DFT results

Within AMSET without the carriers' screening of phonons (r²SCAN's bands fitted to HSE06's, with spin-orbit coupling), B4Mg [Pnma, No. 62] is found to have a μe (AMSET, 600 K) of 27 cm²/Vs, a maximum n-type power factor at 600 K (AMSET) of 29.7 μW/(cm K²), an n-type Seebeck coefficient S (10¹⁹ cm⁻³, 600 K, AMSET) of -447 μV/K, a maximum n-type thermoelectric figure of merit at 600 K for an assumed κL of 0.97, a second-best-axis μn at 600 K computed with AMSET of 24 cm²/Vs and an inverse electron lifetime due to polar phonons in the impurity-free crystal at 600 K of 125.1 per ps.
Within AMSET without the carriers' screening of phonons (r²SCAN's bands fitted to HSE06's, with spin-orbit coupling), SiTe4Zn2 [I-42m, No. 121] is found to have a μe (AMSET, 600 K) of 25 cm²/Vs, a maximum n-type power factor at 600 K (AMSET) of 7.3 μW/(cm K²), an n-type Seebeck coefficient S (10¹⁹ cm⁻³, 600 K, AMSET) of -334 μV/K, a maximum n-type thermoelectric figure of merit at 600 K for an assumed κL of 0.33, a second-best-axis μn at 600 K computed with AMSET of 24 cm²/Vs and an inverse electron lifetime due to polar phonons in the impurity-free crystal at 600 K of 100.8 per ps.
BiCuTe2 [Pnma, No. 62] (temperature: 600, carriers: electrons, doping: 19) was studied in AMSET, without screening, in r²SCAN with spin-orbit coupling, where its μe (AMSET, 600 K) equals 21 cm²/Vs, its n-type Seebeck coefficient S (10¹⁹ cm⁻³, 600 K, AMSET) equals -134 μV/K and its maximum n-type power factor at 600 K (AMSET) equals 27.7 μW/(cm K²).
Cd3Se4Zn [P-43m, No. 215] was studied in AMSET without the carriers' screening of phonons (r²SCAN's bands fitted to HSE06's, with spin-orbit coupling), where its μe (AMSET, 600 K) equals 161 cm²/Vs, its maximum n-type power factor at 600 K (AMSET) equals 3.9 μW/(cm K²), its n-type Seebeck coefficient S (10¹⁹ cm⁻³, 600 K, AMSET) equals -143 μV/K, its maximum n-type thermoelectric figure of merit at 600 K for an assumed κL equals 0.20, its second-best-axis μn at 600 K computed with AMSET equals 161 cm²/Vs and its inverse electron lifetime due to polar phonons in the impurity-free crystal at 600 K equals 78.4 per ps.
Within AMSET without the carriers' screening of phonons (r²SCAN's bands fitted to HSE06's, with spin-orbit coupling), CdMgSeTe [R3m, No. 160] is found to have a μe (AMSET, 600 K) of 95 cm²/Vs, a maximum n-type power factor at 600 K (AMSET) of 3.7 μW/(cm K²), an n-type Seebeck coefficient S (10¹⁹ cm⁻³, 600 K, AMSET) of -175 μV/K, a maximum n-type thermoelectric figure of merit at 600 K for an assumed κL of 0.19, a second-best-axis μn at 600 K computed with AMSET of 94 cm²/Vs and an inverse electron lifetime due to polar phonons in the impurity-free crystal at 600 K of 97.8 per ps.
CdZn4Se4S [I-4] (temperature: 600, bands: hse06, carriers: electrons, doping: 19) was studied in AMSET without the carriers' screening of phonons (r²SCAN's bands fitted to HSE06's, with spin-orbit coupling), where its μe (AMSET, 600 K) equals 129 cm²/Vs, its second-best-axis μn at 600 K computed with AMSET equals 129 cm²/Vs, its fraction of electron scattering due to polar phonons in the pure crystal at 600 K equals 97 %, its inverse electron lifetime due to polar phonons in the impurity-free crystal at 600 K equals 84.1 per ps, its electron mobility at n = 10¹⁹ cm⁻³ and 600 K (AMSET) equals 98 cm²/Vs and its n-type electrical conductivity from AMSET at a carrier density of 10¹⁹ cm⁻³ and T = 600 K equals 157 S/cm.
AgK2Sb [Cmcm, No. 63] was studied in AMSET without the carriers' screening of phonons (r²SCAN's bands fitted to HSE06's, with spin-orbit coupling), where its μe (AMSET, 600 K) equals 19 cm²/Vs, its maximum n-type power factor at 600 K (AMSET) equals 4.7 μW/(cm K²), its n-type Seebeck coefficient S (10¹⁹ cm⁻³, 600 K, AMSET) equals -307 μV/K, its maximum n-type thermoelectric figure of merit at 600 K for an assumed κL equals 0.22, its second-best-axis μn at 600 K computed with AMSET equals 9 cm²/Vs and its inverse electron lifetime due to polar phonons in the impurity-free crystal at 600 K equals 212.5 per ps.
Within AMSET without the carriers' screening of phonons (r²SCAN's bands fitted to HSE06's, with spin-orbit coupling), CaIn2P2 [P63/mmc] is found to have a μe (AMSET, 600 K) of 69 cm²/Vs, a maximum n-type power factor at 600 K (AMSET) of 42.6 μW/(cm K²), an n-type Seebeck coefficient S (10¹⁹ cm⁻³, 600 K, AMSET) of -354 μV/K, a maximum n-type thermoelectric figure of merit at 600 K for an assumed κL of 0.84, a second-best-axis μn at 600 K computed with AMSET of 65 cm²/Vs and an inverse electron lifetime due to polar phonons in the impurity-free crystal at 600 K of 70.0 per ps.
Cd2ZnSe3 [Imm2] was studied in AMSET without the carriers' screening of phonons (r²SCAN's bands fitted to HSE06's, with spin-orbit coupling), where its μe (AMSET, 600 K) equals 157 cm²/Vs, its maximum n-type power factor at 600 K (AMSET) equals 4.1 μW/(cm K²), its n-type Seebeck coefficient S (10¹⁹ cm⁻³, 600 K, AMSET) equals -145 μV/K, its maximum n-type thermoelectric figure of merit at 600 K for an assumed κL equals 0.20, its second-best-axis μn at 600 K computed with AMSET equals 158 cm²/Vs and its inverse electron lifetime due to polar phonons in the impurity-free crystal at 600 K equals 80.4 per ps.
Within AMSET without the carriers' screening of phonons (r²SCAN's bands fitted to HSE06's, with spin-orbit coupling), chalcopyrite GaLiTe2 [I-42d, No. 122] is found to have a μe (AMSET, 600 K) of 14 cm²/Vs, a maximum n-type power factor at 600 K (AMSET) of 15.3 μW/(cm K²), an n-type Seebeck coefficient S (10¹⁹ cm⁻³, 600 K, AMSET) of -466 μV/K, a maximum n-type thermoelectric figure of merit at 600 K for an assumed κL of 0.66, a second-best-axis μn at 600 K computed with AMSET of 16 cm²/Vs and an inverse electron lifetime due to polar phonons in the impurity-free crystal at 600 K of 129.7 per ps.
Ag2GaInO4 [P-3m1, No. 164] was studied in AMSET without the carriers' screening of phonons (r²SCAN's bands fitted to HSE06's, with spin-orbit coupling), where its μe (AMSET, 600 K) equals 43 cm²/Vs, its maximum n-type power factor at 600 K (AMSET) equals 3.6 μW/(cm K²), its n-type Seebeck coefficient S (10¹⁹ cm⁻³, 600 K, AMSET) equals -232 μV/K, its maximum n-type thermoelectric figure of merit at 600 K for an assumed κL equals 0.17, its second-best-axis μn at 600 K computed with AMSET equals 36 cm²/Vs and its inverse electron lifetime due to polar phonons in the impurity-free crystal at 600 K equals 111.0 per ps.
Cd7HgTe8 [F-43m, No. 216] was studied in AMSET without the carriers' screening of phonons (r²SCAN's bands fitted to HSE06's, with spin-orbit coupling), where its μe (AMSET, 600 K) equals 262 cm²/Vs, its maximum n-type power factor at 600 K (AMSET) equals 4.0 μW/(cm K²), its n-type Seebeck coefficient S (10¹⁹ cm⁻³, 600 K, AMSET) equals -117 μV/K, its maximum n-type thermoelectric figure of merit at 600 K for an assumed κL equals 0.21, its second-best-axis μn at 600 K computed with AMSET equals 262 cm²/Vs and its inverse electron lifetime due to polar phonons in the impurity-free crystal at 600 K equals 61.6 per ps.
AgGaSe4Zn2 [I-42m, No. 121] was studied in AMSET without the carriers' screening of phonons (r²SCAN's bands fitted to HSE06's, with spin-orbit coupling), where its μe (AMSET, 600 K) equals 186 cm²/Vs, its maximum n-type power factor at 600 K (AMSET) equals 4.8 μW/(cm K²), its n-type Seebeck coefficient S (10¹⁹ cm⁻³, 600 K, AMSET) equals -150 μV/K, its maximum n-type thermoelectric figure of merit at 600 K for an assumed κL equals 0.24, its second-best-axis μn at 600 K computed with AMSET equals 179 cm²/Vs and its inverse electron lifetime due to polar phonons in the impurity-free crystal at 600 K equals 62.2 per ps.
Cl2CsKO8 [R-3m, No. 166] was studied in AMSET without the carriers' screening of phonons (r²SCAN's bands fitted to HSE06's, with spin-orbit coupling), where its μe (AMSET, 600 K) equals 2 cm²/Vs, its maximum n-type power factor at 600 K (AMSET) equals 0.7 μW/(cm K²), its n-type Seebeck coefficient S (10¹⁹ cm⁻³, 600 K, AMSET) equals -315 μV/K, its maximum n-type thermoelectric figure of merit at 600 K for an assumed κL equals 0.04, its second-best-axis μn at 600 K computed with AMSET equals 2 cm²/Vs and its inverse electron lifetime due to polar phonons in the impurity-free crystal at 600 K equals 1375.8 per ps.
Within AMSET without the carriers' screening of phonons (r²SCAN's bands fitted to HSE06's, with spin-orbit coupling), LaRhSe3 [Pnma, No. 62] is found to have a μe (AMSET, 600 K) of 19 cm²/Vs, a maximum n-type power factor at 600 K (AMSET) of 30.4 μW/(cm K²), an n-type Seebeck coefficient S (10¹⁹ cm⁻³, 600 K, AMSET) of -486 μV/K, a maximum n-type thermoelectric figure of merit at 600 K for an assumed κL of 1.19, a second-best-axis μn at 600 K computed with AMSET of 15 cm²/Vs and an inverse electron lifetime due to polar phonons in the impurity-free crystal at 600 K of 119.1 per ps.
Within AMSET without the carriers' screening of phonons (r²SCAN's bands fitted to HSE06's, with spin-orbit coupling), MgSe5Zn4 [P3m1, No. 156] is found to have a μe (AMSET, 600 K) of 117 cm²/Vs, a maximum n-type power factor at 600 K (AMSET) of 3.0 μW/(cm K²), an n-type Seebeck coefficient S (10¹⁹ cm⁻³, 600 K, AMSET) of -152 μV/K, a maximum n-type thermoelectric figure of merit at 600 K for an assumed κL of 0.16, a second-best-axis μn at 600 K computed with AMSET of 123 cm²/Vs and an inverse electron lifetime due to polar phonons in the impurity-free crystal at 600 K of 84.8 per ps.
SeTeZn2 [R3m, No. 160] was studied in AMSET without the carriers' screening of phonons (r²SCAN's bands fitted to HSE06's, with spin-orbit coupling), where its μe (AMSET, 600 K) equals 160 cm²/Vs, its maximum n-type power factor at 600 K (AMSET) equals 4.8 μW/(cm K²), its n-type Seebeck coefficient S (10¹⁹ cm⁻³, 600 K, AMSET) equals -159 μV/K, its maximum n-type thermoelectric figure of merit at 600 K for an assumed κL equals 0.24, its second-best-axis μn at 600 K computed with AMSET equals 164 cm²/Vs and its inverse electron lifetime due to polar phonons in the impurity-free crystal at 600 K equals 67.2 per ps.
Within AMSET without the carriers' screening of phonons (r²SCAN's bands fitted to HSE06's, without spin-orbit coupling), BiGeTe3 [P-31m, No. 162] (temperature: 600, bands: hse06, carriers: electrons, doping: 19) is found to have a μe (AMSET, 600 K) of 111 cm²/Vs, a second-best-axis μn at 600 K computed with AMSET of 108 cm²/Vs, a fraction of electron scattering due to polar phonons in the pure crystal at 600 K of 96 %, an inverse electron lifetime due to polar phonons in the impurity-free crystal at 600 K of 73.6 per ps, an electron mobility at n = 10¹⁹ cm⁻³ and 600 K (AMSET) of 99 cm²/Vs and an n-type electrical conductivity from AMSET at a carrier density of 10¹⁹ cm⁻³ and T = 600 K of 159 S/cm.
Within AMSET, without screening, in r²SCAN with spin-orbit coupling, Ag3S4Ta [P-43m, No. 215] (temperature: 600, carriers: electrons, doping: 19) is found to have a μe (AMSET, 600 K) of 24 cm²/Vs, an n-type Seebeck coefficient S (10¹⁹ cm⁻³, 600 K, AMSET) of -386 μV/K and a maximum n-type power factor at 600 K (AMSET) of 5.5 μW/(cm K²).
CdCu2GeS2Te2 [C2, No. 5] was studied in AMSET without the carriers' screening of phonons (r²SCAN's bands fitted to HSE06's, with spin-orbit coupling), where its μe (AMSET, 600 K) equals 324 cm²/Vs, its maximum n-type power factor at 600 K (AMSET) equals 12.0 μW/(cm K²), its n-type Seebeck coefficient S (10¹⁹ cm⁻³, 600 K, AMSET) equals -179 μV/K, its maximum n-type thermoelectric figure of merit at 600 K for an assumed κL equals 0.42, its second-best-axis μn at 600 K computed with AMSET equals 323 cm²/Vs and its inverse electron lifetime due to polar phonons in the impurity-free crystal at 600 K equals 28.1 per ps.
BiRuTe [P2_1/c, No. 14] was studied in AMSET without the carriers' screening of phonons (r²SCAN's bands fitted to HSE06's, with spin-orbit coupling), where its μe (AMSET, 600 K) equals 54 cm²/Vs, its maximum n-type power factor at 600 K (AMSET) equals 39.6 μW/(cm K²), its n-type Seebeck coefficient S (10¹⁹ cm⁻³, 600 K, AMSET) equals -403 μV/K, its maximum n-type thermoelectric figure of merit at 600 K for an assumed κL equals 1.09, its second-best-axis μn at 600 K computed with AMSET equals 70 cm²/Vs and its inverse electron lifetime due to polar phonons in the impurity-free crystal at 600 K equals 38.3 per ps.
Cu2O2Sr [I4_1/amd, No. 141] (temperature: 600, carriers: electrons, doping: 19) was studied in AMSET, without screening, in r²SCAN+U with spin-orbit coupling, where its μe (AMSET, 600 K) equals 4 cm²/Vs, its n-type Seebeck coefficient S (10¹⁹ cm⁻³, 600 K, AMSET) equals -409 μV/K and its maximum n-type power factor at 600 K (AMSET) equals 4.4 μW/(cm K²).
Within AMSET without the carriers' screening of phonons (r²SCAN's bands fitted to HSE06's, with spin-orbit coupling), Cd4STe3 [Pmm2, No. 25] is found to have a μe (AMSET, 600 K) of 177 cm²/Vs, a maximum n-type power factor at 600 K (AMSET) of 3.9 μW/(cm K²), an n-type Seebeck coefficient S (10¹⁹ cm⁻³, 600 K, AMSET) of -140 μV/K, a maximum n-type thermoelectric figure of merit at 600 K for an assumed κL of 0.20, a second-best-axis μn at 600 K computed with AMSET of 176 cm²/Vs and an inverse electron lifetime due to polar phonons in the impurity-free crystal at 600 K of 71.4 per ps.
Within AMSET without the carriers' screening of phonons (r²SCAN's bands fitted to HSE06's, with spin-orbit coupling), SSn [Pnma, No. 62] is found to have a μe (AMSET, 600 K) of 103 cm²/Vs, a maximum n-type power factor at 600 K (AMSET) of 19.4 μW/(cm K²), an n-type Seebeck coefficient S (10¹⁹ cm⁻³, 600 K, AMSET) of -272 μV/K, a maximum n-type thermoelectric figure of merit at 600 K for an assumed κL of 0.60, a second-best-axis μn at 600 K computed with AMSET of 99 cm²/Vs and an inverse electron lifetime due to polar phonons in the impurity-free crystal at 600 K of 74.1 per ps.
AlSe [P6_3/mmc, No. 194] was studied in AMSET without the carriers' screening of phonons (r²SCAN's bands fitted to HSE06's, with spin-orbit coupling), where its μe (AMSET, 600 K) equals 42 cm²/Vs, its maximum n-type power factor at 600 K (AMSET) equals 19.6 μW/(cm K²), its n-type Seebeck coefficient S (10¹⁹ cm⁻³, 600 K, AMSET) equals -402 μV/K, its maximum n-type thermoelectric figure of merit at 600 K for an assumed κL equals 0.77, its second-best-axis μn at 600 K computed with AMSET equals 43 cm²/Vs and its inverse electron lifetime due to polar phonons in the impurity-free crystal at 600 K equals 77.7 per ps.
AgAlHg2S4 [I-4, No. 82] was studied in AMSET without the carriers' screening of phonons (r²SCAN's bands fitted to HSE06's, with spin-orbit coupling), where its μe (AMSET, 600 K) equals 58 cm²/Vs, its maximum n-type power factor at 600 K (AMSET) equals 2.8 μW/(cm K²), its n-type Seebeck coefficient S (10¹⁹ cm⁻³, 600 K, AMSET) equals -180 μV/K, its maximum n-type thermoelectric figure of merit at 600 K for an assumed κL equals 0.15, its second-best-axis μn at 600 K computed with AMSET equals 60 cm²/Vs and its inverse electron lifetime due to polar phonons in the impurity-free crystal at 600 K equals 148.0 per ps.
Within AMSET, without screening, in r²SCAN with spin-orbit coupling, Ba3PSb2 [P-62m, No. 189] (temperature: 600, carriers: electrons, doping: 19) is found to have a μe (AMSET, 600 K) of 39 cm²/Vs, an n-type Seebeck coefficient S (10¹⁹ cm⁻³, 600 K, AMSET) of -353 μV/K and a maximum n-type power factor at 600 K (AMSET) of 17.4 μW/(cm K²).
Within AMSET without the carriers' screening of phonons (r²SCAN's bands fitted to HSE06's, with spin-orbit coupling), BaSr2AlO4F [I4/mcm] is found to have a μe (AMSET, 600 K) of 6 cm²/Vs, a maximum n-type power factor at 600 K (AMSET) of 3.5 μW/(cm K²), an n-type Seebeck coefficient S (10¹⁹ cm⁻³, 600 K, AMSET) of -364 μV/K, a maximum n-type thermoelectric figure of merit at 600 K for an assumed κL of 0.18, a second-best-axis μn at 600 K computed with AMSET of 5 cm²/Vs and an inverse electron lifetime due to polar phonons in the impurity-free crystal at 600 K of 438.2 per ps.
AgBO4Zn2 [I-42m, No. 121] was studied in AMSET without the carriers' screening of phonons (r²SCAN's bands fitted to HSE06's, with spin-orbit coupling), where its μe (AMSET, 600 K) equals 30 cm²/Vs, its maximum n-type power factor at 600 K (AMSET) equals 2.4 μW/(cm K²), its n-type Seebeck coefficient S (10¹⁹ cm⁻³, 600 K, AMSET) equals -224 μV/K, its maximum n-type thermoelectric figure of merit at 600 K for an assumed κL equals 0.12, its second-best-axis μn at 600 K computed with AMSET equals 29 cm²/Vs and its inverse electron lifetime due to polar phonons in the impurity-free crystal at 600 K equals 164.6 per ps.
Within AMSET without the carriers' screening of phonons (r²SCAN's bands fitted to HSE06's, with spin-orbit coupling), Se4SnZr [P-3m1, No. 164] (temperature: 600, bands: hse06, carriers: electrons, doping: 19) is found to have a μe (AMSET, 600 K) of 18 cm²/Vs, a second-best-axis μn at 600 K computed with AMSET of 25 cm²/Vs, a fraction of electron scattering due to polar phonons in the pure crystal at 600 K of 98 %, an inverse electron lifetime due to polar phonons in the impurity-free crystal at 600 K of 190.5 per ps, an electron mobility at n = 10¹⁹ cm⁻³ and 600 K (AMSET) of 17 cm²/Vs and an n-type electrical conductivity from AMSET at a carrier density of 10¹⁹ cm⁻³ and T = 600 K of 28 S/cm.
AgCd2GaS2Se2 [Cm, No. 8] was studied in AMSET without the carriers' screening of phonons (r²SCAN's bands fitted to HSE06's, with spin-orbit coupling), where its μe (AMSET, 600 K) equals 80 cm²/Vs, its maximum n-type power factor at 600 K (AMSET) equals 3.8 μW/(cm K²), its n-type Seebeck coefficient S (10¹⁹ cm⁻³, 600 K, AMSET) equals -186 μV/K, its maximum n-type thermoelectric figure of merit at 600 K for an assumed κL equals 0.19, its second-best-axis μn at 600 K computed with AMSET equals 76 cm²/Vs and its inverse electron lifetime due to polar phonons in the impurity-free crystal at 600 K equals 103.0 per ps.
Cd5SeS4 [R3m] was studied in AMSET without the carriers' screening of phonons (r²SCAN's bands fitted to HSE06's, with spin-orbit coupling), where its μe (AMSET, 600 K) equals 95 cm²/Vs, its maximum n-type power factor at 600 K (AMSET) equals 3.6 μW/(cm K²), its n-type Seebeck coefficient S (10¹⁹ cm⁻³, 600 K, AMSET) equals -170 μV/K, its maximum n-type thermoelectric figure of merit at 600 K for an assumed κL equals 0.18, its second-best-axis μn at 600 K computed with AMSET equals 97 cm²/Vs and its inverse electron lifetime due to polar phonons in the impurity-free crystal at 600 K equals 98.8 per ps.